Calculated properties

Within RPBE, the Mo adatom on Si-terminated A15 Mo3Si(110) (ideal cut, lowest-energy termination) (remark: not checked against measurements; uses lower magnetic states in which it wasn't relaxed) is found to have an effective formation energy (against the bulk, stoichiometric crystal at 300 °C) of 1.17 eV.